## Co₂ZrHfSb₂ in P4̄m2
r2SCAN with the gap of HSE06, with independent particles results
film extinction coefficient at 365 nm: 3.33
film refractive index at 365 nm: 4.04

## Re₂TaTi in P3m1
r2SCAN, with independent particles results
film extinction coefficient at 365 nm: 3.31
film refractive index at 365 nm: 3.19

## ScGd₃O in Pm3̄m
r2SCAN, with independent particles results
film extinction coefficient at 365 nm: 2.29
film refractive index at 365 nm: 1.55

## PdCuO₂ in Pmna
r2SCAN+U with the gap of HSE06, with independent particles results
film extinction coefficient at 365 nm: 1.20
film refractive index at 365 nm: 3.45